We ran optB88-vdW//r2SCAN+rVV10 on the reaction [C6H5N]H* + HfCl4 → [C6H5N]HfCl3* + HCl at a full inhibitor layer of aniline (bound by aniline → C6H6N* + ½ H2; 2.4 per nm²) on bare Ta(110) (1.23 nm² cell) (remark: not checked against measurements) and found that its transition-state energy referenced to the reactants at infinite separation is 0.37 eV, its activation barrier from the adsorbed state is 1.28 eV and its reaction energy between isolated reactants and isolated products is -0.24 eV. We ran transition-state theory on r2SCAN+rVV10 on the reaction [C4H9S]* + CoCp2 → C5H5* + [C4H9S]Co(C5H5) (CoCp2 = bis(cyclopentadienyl)cobalt) at a full inhibitor layer of butanethiol (bound by BuSH → C4H9S* + ½ H2; 5.7 per nm²), less one molecule per cell, on clean ruthenium (0001) surface (1.57 nm² surface unit cell, gas-phase pressure of 10 Pa) (remark: not checked against measurements; from a constrained structure, not a true saddle; the true top may be higher; with estimated vibrations) and found that its log10 of the pre-exponential factor for the reaction from the adsorbed state in s⁻¹ at 250 °C is 11.7 and its log k (base 10, k in s⁻¹) for the surface reaction from the adsorbed state at 250 °C is -5.8. When the reaction [C3H3N2]* + Ru(EtCp)2 → EtCp* + [C3H3N2]Ru(EtCp)* (Ru(EtCp)2 = bis(ethylcyclopentadienyl)ruthenium) at a full inhibitor layer of imidazole (bound by imidazole → C3H3N2* + ½ H2; 3.9 per nm²) on clean TiN(100) (slab cell with a surface area of 1.78 nm²) is calculated with optB88-vdW//r2SCAN+rVV10 (remark: not checked against measurements; other bonds change too), the reaction energy with the products still adsorbed, referenced to the separated reactants is -0.70 eV. We ran rev-vdW-DF2//r2SCAN+rVV10 on an inhibitor layer of aniline (bound by aniline → C6H6N* + ½ H2) on Mo(110) with a (2×1) overlayer of 0.5 ML O in threefold hollow sites (slab cell with a surface area of 1.82 nm²) (remark: r2SCAN+rVV10 missed its lab check on layers' densities and losses) and found that its full-layer coverage, until sites run out or further molecules gain over 0.7 eV less than the first is 3.9 molecules per nm². We ran transition-state theory on r2SCAN+rVV10 on the reaction O-H* + SiMe2(C2H4CF3)(NMe2) → O-SiMe2(C2H4CF3)* + HNMe2 (SiMe2(C2H4CF3)(NMe2) = (dimethylamino)dimethyl(3,3,3-trifluoropropyl)silane) on a-Al₂O₃ with an OH site density of 7.2 sites/nm² (1.11 nm² surface unit cell, gas-phase pressure of 10 Pa) (remark: this method missed its lab check on sticking probabilities; a higher saddle may lie on the way; one patch of a glass that a learned potential made; the saddle covers only part of the step; the slab has a lower form) and found that its log10 of the reverse rate constant in s⁻¹ at 250 °C is -3.5. We ran rev-vdW-DF2//r2SCAN+rVV10 on the reaction MoCl5 → MoCl4* + Cl* at a full inhibitor layer of butylsilane (bound by SiH3(nBu) → SiC4H11* + ½ H2; 4.7 per nm²) on clean tungsten (110) surface (slab cell with a surface area of 1.48 nm²) (remark: not checked against measurements; other bonds change too; the inhibitors move aside, over an unknown barrier; the top is only an upper limit; the top may be a constrained point on the way into the layer) and found that its E_TS(inhibited) − E_TS(uninhibited), each at its best site is 6.16 eV. When the reaction O-H* + SiMe2(NMe2)2 → O-SiMe2(NMe2)* + HNMe2 (SiMe2(NMe2)2 = bis(dimethylamino)dimethylsilane) on wurtzite CoO(0001) with 5.7 bridging OH per nm² (a model of native cobalt oxide) (1.40 nm² surface unit cell, gas-phase pressure of 10 Pa) is calculated with transition-state theory on optB88-vdW//r2SCAN+rVV10 (remark: r2SCAN+rVV10 missed its lab check on sticking probabilities; a lower path may exist; this method nearly closes the oxide's gap; with estimated vibrations), the log10 of the reverse rate constant in s⁻¹ at 250 °C is -2.1 and the log10 of the probability of reaction per gas-surface collision at 250 °C is -6.6. We ran r2SCAN+rVV10 on the reaction Mo(cht)(CO)2* + H2 → MoH(CO)2(cht·H)* on amorphous HfO2 with 6.7 OH per nm², carrying the product of Mo(cht)(CO)3 → Mo(cht)(CO)2* + CO (1.19 nm² cell) (remark: not checked against measurements; one patch of a glass that a learned potential made; the precursor's own reaction is doubtful; the reference surface relaxed to a lower form; the surface rearranged as it relaxed) and found that its ΔE_rxn (separated reactants → adsorbed products, surface annealed) is 0.24 eV. When bis(ethylcyclopentadienyl)ruthenium adsorbed on a full inhibitor layer of 1,2-ethanedithiol (bound by ethanedithiol → C2H5S2* + ½ H2; 6.1 per nm²), less one molecule per cell, on bare Cu(111) (1.48 nm² cell, gas at 10 Pa) is calculated with transition-state theory on r2SCAN+rVV10 (remark: not checked against measurements; the reference layer relaxed to a lower form; with estimated vibrations), the log10 of the equilibrium fractional coverage by the intact molecule at 250 °C, ignoring reactions is -7.2. We ran transition-state theory on r2SCAN+rVV10 on H2O adsorbed on a full inhibitor layer of butylphosphonic acid (bound by BuPO3H2 → PC4H10O3* + H*; 3.8 per nm²) on bare (001) face of TiSi₂ in the C54 structure (Strukturbericht notation) (1.57 nm² surface unit cell, gas-phase pressure of 10 Pa) (remark: this method missed its lab check on layers' densities and losses; includes a rearrangement of the surface; the slab has a lower form) and found that its log10 of the equilibrium fractional coverage by the intact molecule at 250 °C, ignoring reactions is -4.2. We ran transition-state theory on optB88-vdW//r2SCAN+rVV10 on the reaction Ru(EtCp)2 → C14H17Ru* + H* (by C-H scission, on the surface's metal atoms; Ru(EtCp)2 = bis(ethylcyclopentadienyl)ruthenium) at a full inhibitor layer of (dimethylamino)trimethylsilane (bound by SiMe3(NMe2) → SiC5H14N* + ½ H2; 2.0 per nm²), less one molecule per cell, on uncovered t-W₂N(001), β-Mo₂N prototype (1.46 nm² surface unit cell, gas-phase pressure of 10 Pa) (remark: not checked against measurements; an unconfirmed saddle; assumes that the H is carried off; its electronic state is in doubt; the slab has a lower form; with estimated vibrations) and found that its log10 of the net rate per site in s⁻¹ at 150 °C, ignoring competing reactions is 4.2, its log10 of the net rate per site in s⁻¹ at 250 °C, ignoring competing reactions is 3.9 and its log10 of the net rate per site in s⁻¹ at 350 °C, ignoring competing reactions is 3.1. When the reaction Si-H* + MoCl5 → Si-Cl* + MoHCl4 on Si(110) covered by a monolayer of hydrogen (one atom bound to each uppermost Si) (1.25 nm² surface unit cell, gas-phase pressure of 10 Pa) is calculated with transition-state theory on optB88-vdW//r2SCAN+rVV10 (remark: r2SCAN+rVV10 missed its lab check on sticking probabilities), the log k (base 10, k in s⁻¹) for the surface reaction from the adsorbed state at 250 °C is 3.7.